DFT results

crystal	symmetry	system	theory	remark	result
zincblende gallium phosphide	F-43m	tellurium–tellurium complex (Te_{P}–Te_{P})	r2SCAN	-	lowest energy found relative to the nearest pair (charge +2, 5.45 Å apart) -0.09 eV
2H-molybdenum disulfide	-	chlorine–phosphorus complex (Cl_{S}–P_{S})	HSE06	-	net spin moment (charge 0) 0 μB; net spin moment (charge -1) 1 μB
Cd2ZnSe2S	Cmc21	Cd vacancy	r2SCAN+rVV10 with HSE06 band edges	further charges may be stable	unpaired electrons (charge +2) 0.00; unpaired electrons (charge 0) 0.00; unpaired electrons (charge -1) 1; unpaired electrons (charge -2) 0.00
Zr3TiBi2	Immm	(101) surface, ending in Bi over Zr	r2SCAN	-	work function 4.18 eV